DFT results

## bare Ru(0001), reaction MoCl5 → MoCl4* + Cl* at a full inhibitor layer of 3-hexyne (bound by hexyne → C6H9* + ½ H2; 3.2 per nm²), less one molecule per cell,, 1.57 nm² cell, gas at 10 Pa
transition-state theory on rev-vdW-DF2//r²SCAN+rVV10 results
remark: not checked against measurements; an unconfirmed saddle; its electronic state is in doubt; with estimated vibrations
kB T² d ln k/dT for the reaction from the adsorbed state at 400 °C: 0.55 eV
decadic logarithm of the rate coefficient in s⁻¹ for reaction out of the adsorbed state at 400 °C: 9.1
log kb (base 10, backward reaction, s⁻¹) at 400 °C: 0.1

## amorphous SiO2 with 4.1 OH per nm², reaction [C4H11O2Si]* + Ru(tmm)(CO)3 → [C4H11O2Si]Ru(tmm)(CO)2* + CO (Ru(tmm)(CO)3 = tricarbonyl(trimethylenemethane)ruthenium) at a full inhibitor layer of butyltrihydroxysilane (bound by Si(nBu)(OH)3 + H* → SiC4H11O2* + H2O; 2.8 per nm²), 1.45 nm² cell, gas at 10 Pa
transition-state theory on ωB97M-V//r²SCAN+rVV10 results
remark: not checked against measurements; an unconfirmed saddle; one patch of a glass that a learned potential made; the slab has a lower form; with estimated vibrations
kB T² d ln k/dT for the reaction from the adsorbed state at 250 °C: 1.54 eV
decadic logarithm of the rate coefficient in s⁻¹ for reaction out of the adsorbed state at 250 °C: -2.9
log kb (base 10, backward reaction, s⁻¹) at 250 °C: 7.7
log10 of the fraction of impinging molecules that react at 250 °C: -14.2

## non-crystalline Si3N4 with 4.3 surface NH2 and 4.3 surface NH per square nanometer, reaction Mo(CO)6 → Mo(CO)5* + CO at a full inhibitor layer of butylamine (bound by BuNH2 → C4H11N*; 1.7 per nm²), less one molecule per cell,, 1.16 nm² supercell, gas pressure 10 Pa
transition-state theory on rev-vdW-DF2//r²SCAN+rVV10 results
remark: not checked against measurements; its edge-sharing tetrahedra may be unusually reactive; one patch of a glass that a learned potential made; the slab has a lower form; with estimated vibrations
kB T² d ln k/dT for the reaction from the adsorbed state at 250 °C: 1.17 eV
decadic logarithm of the rate coefficient in s⁻¹ for reaction out of the adsorbed state at 250 °C: 1.0
log kb (base 10, backward reaction, s⁻¹) at 250 °C: 7.4
log10 of the fraction of impinging molecules that react at 250 °C: -12.0

## clean (110) surface of tungsten, reaction Ru(cymene)(chd) → RuC16H20* + H* + H* (in which further bonds part too; Ru(cymene)(chd) = (1,3-cyclohexadiene)(p-cymene)ruthenium), 1.13 nm² supercell, gas pressure 10 Pa
transition-state theory on rev-vdW-DF2//r²SCAN+rVV10 results
remark: this method missed its lab check on sticking probabilities; crowded by its periodic images; from a constrained structure, not a true saddle; the adsorbed molecule has a nearly broken bond; with estimated vibrations
kB T² d ln k/dT for the reaction from the adsorbed state at 250 °C: 0.81 eV
decadic logarithm of the rate coefficient in s⁻¹ for reaction out of the adsorbed state at 250 °C: 5.8

## clean NiSi(010) (Pnma setting, b the shortest axis), reaction Ru(tmm)(CO)3 → Ru(tmm)(CO)2* + CO* (with further changes of bonds; Ru(tmm)(CO)3 = tricarbonyl(trimethylenemethane)ruthenium), 1.13 nm² supercell, gas pressure 10 Pa
transition-state theory on optB88-vdW//r²SCAN+rVV10 results
remark: r2SCAN+rVV10 missed its lab check on sticking probabilities; a lower, reacted state exists; the adsorbed molecule has a nearly broken bond; the slab has a lower form
kB T² d ln k/dT for the reaction from the adsorbed state at 250 °C: 0.43 eV
decadic logarithm of the rate coefficient in s⁻¹ for reaction out of the adsorbed state at 250 °C: 8.7
log10 of the forward rate per site in s⁻¹ at 250 °C, ignoring the reverse reaction: 4.2

## clean (111) surface of copper, reaction Ru(EtCp)2 → C14H17Ru* + H* (by C-H scission; Ru(EtCp)2 = bis(ethylcyclopentadienyl)ruthenium) at a full inhibitor layer of pyridine (bound by pyridine → C5H4N* + ½ H2; 4.7 per nm²), 1.48 nm² supercell, gas pressure 10 Pa
transition-state theory on r²SCAN+rVV10 results
remark: not checked against measurements; the inhibitors move aside, over an unknown barrier; with estimated vibrations
kB T² d ln k/dT for the reaction from the adsorbed state at 250 °C: 2.36 eV
log₁₀ of the Arrhenius prefactor for the surface reaction starting from the adsorbed state, in s⁻¹, at 250 °C: 13.9
decadic logarithm of the rate coefficient in s⁻¹ for reaction out of the adsorbed state at 250 °C: -8.8
log kb (base 10, backward reaction, s⁻¹) at 250 °C: 9.0
log10 of the fraction of impinging molecules that react at 250 °C: -22.2

## amorphous Al2O3 surface bearing 7.2 OH groups per nm², reaction O-H* + MoOF4 → O-MoOF3* + HF at a full inhibitor layer of acetic acid (bound by AcOH + OH* → C2H3O2* + H2O; 5.4 per nm²), less one molecule per cell,, 1.11 nm² supercell, gas pressure 10 Pa
transition-state theory on optB88-vdW//r²SCAN+rVV10 results
remark: not checked against measurements; one patch of a glass that a learned potential made; the reference layer relaxed to a lower form; the slab has a lower form; with estimated vibrations
kB T² d ln k/dT for the reaction from the adsorbed state at 400 °C: 1.59 eV
decadic logarithm of the rate coefficient in s⁻¹ for reaction out of the adsorbed state at 400 °C: 1.4
log kb (base 10, backward reaction, s⁻¹) at 400 °C: 9.0
log10 of the fraction of impinging molecules that react at 400 °C: -9.2

## clean (110) surface of molybdenum, reaction Mo(CO)6 → Mo(CO)5* + CO* at a full inhibitor layer of butanoic acid (bound by nPrCOOH → C4H7O* + O* + ½ H2; 3.9 per nm²), less one molecule per cell,, 1.54 nm² supercell, gas pressure 10 Pa
transition-state theory on rev-vdW-DF2//r²SCAN+rVV10 results
remark: not checked against measurements; a higher saddle may lie on the way; from a constrained structure, not a true saddle; with estimated vibrations
kB T² d ln k/dT for the reaction from the adsorbed state at 250 °C: 0.12 eV
decadic logarithm of the rate coefficient in s⁻¹ for reaction out of the adsorbed state at 250 °C: 11.9
log kb (base 10, backward reaction, s⁻¹) at 250 °C: 6.5
log10 of the forward rate per site in s⁻¹ at 250 °C, ignoring the reverse reaction: 1.7

## clean (0001) surface of cobalt, reaction Ru(tmm)(CO)3 → C7H5O3Ru* + H* (by C-H scission; Ru(tmm)(CO)3 = tricarbonyl(trimethylenemethane)ruthenium) at a full inhibitor layer of 3-hexyne (bound by hexyne → C6H9* + ½ H2; 3.4 per nm²), less one molecule per cell,, 1.47 nm² supercell, gas pressure 10 Pa
transition-state theory on r²SCAN+rVV10 results
remark: not checked against measurements; an unconfirmed saddle; the reference layer relaxed to a lower form; with estimated vibrations
kB T² d ln k/dT for the reaction from the adsorbed state at 250 °C: 1.04 eV
log₁₀ of the Arrhenius prefactor for the surface reaction starting from the adsorbed state, in s⁻¹, at 250 °C: 13.1
decadic logarithm of the rate coefficient in s⁻¹ for reaction out of the adsorbed state at 250 °C: 3.1
log kb (base 10, backward reaction, s⁻¹) at 250 °C: 8.0
log10 of the fraction of impinging molecules that react at 250 °C: -6.0

## clean TiN(100) surface, reaction [C6H6N]* + Ru(C6H6)(chd) → [C6H6N]Ru(C6H6)* + chd (Ru(C6H6)(chd) = (benzene)(1,3-cyclohexadiene)ruthenium) at a full inhibitor layer of aniline (bound by aniline → C6H6N* + ½ H2; 4.5 per nm²), less one molecule per cell,, 1.78 nm² supercell, gas pressure 10 Pa
transition-state theory on r²SCAN+rVV10 results
remark: not checked against measurements; an unconfirmed saddle; its electronic state is in doubt; with estimated vibrations
kB T² d ln k/dT for the reaction from the adsorbed state at 250 °C: 2.37 eV
log₁₀ of the Arrhenius prefactor for the surface reaction starting from the adsorbed state, in s⁻¹, at 250 °C: 13.0
decadic logarithm of the rate coefficient in s⁻¹ for reaction out of the adsorbed state at 250 °C: -9.8
log10 of the fraction of impinging molecules that react at 250 °C: -22.3

## amorphous HfO2 surface bearing 6.7 OH groups per nm², reaction C4H9S* + H2 → BuSH + H* at a full inhibitor layer of butanethiol (bound by BuSH + OH* → C4H9S* + H2O; 3.3 per nm²), 1.19 nm² supercell, gas pressure 10 Pa
transition-state theory on ωB97M-V//r²SCAN+rVV10 results
remark: r2SCAN+rVV10 missed its lab check on layers' densities and losses; one patch of a glass that a learned potential made
kB T² d ln k/dT for the reaction from the adsorbed state at 250 °C: 1.87 eV
decadic logarithm of the rate coefficient in s⁻¹ for reaction out of the adsorbed state at 250 °C: -7.5
log kb (base 10, backward reaction, s⁻¹) at 250 °C: 11.7
log10 of the fraction of impinging molecules that react at 250 °C: -20.6